Calculated properties

Formula; Symmetry; Method; Calculated electronic band gap [eV]
hexagonal Cs2SnF6; P-62m; HSEsol; 5.80